Computed values

| Crystal | Space group | Method | Remark | Average volume per atom [Å^3/atom] |
|---|---|---|---|---|
| intermetallic CoNi2Al2 | I4/mmm, tetragonal | r²SCAN | - | 11.3 |
| intermetallic ZrAgAl | Cmcm, orthorhombic | PET-OMAD-S (machine-learned potential) | - | 18.0 |
| Cs4RhO4 | I4/m | r²SCAN+D3(BJ) | not the ground state | 24.1 |
| In5P2Sb3 | Imm2 | PET-OMat-S (machine-learned potential) | - | 32.2 |